At the RPBE on PBEsol geometries level, Ir_Nb at the 1/2⟨111⟩ screw dislocation in Nb in Im-3m (Burgers vector 1/2⟨111⟩, line along ⟨111⟩, one defect per 8.5 Å of line) (remark: the same calculation in r2SCAN missed its lab check in other metals; only the best place tried, as it's hardly bound or is repelled) shows a defect–dislocation interaction energy, with attraction counted as positive of -0.06 eV.

According to r2SCAN molecular dynamics, the recoil ejection of Ga from the surface of adsorbate-free GaSb(110) (kick along the outward normal to the Ga atom, which has 3 Ga-Sb bonds to the surface and lies 0.77 Å below the highest atom, 1.58 nm² cell at 0 K, one trajectory after a recoil of 5.505 eV) has a pull-back force on Ga at 121.84 fs of 0.88 eV/Å, a pull-back force on Ga at 143.61 fs of 0.82 eV/Å, a pull-back force on Ga at 173.87 fs of 0.41 eV/Å and a pull-back force on Ga at 208.25 fs of 0.23 eV/Å.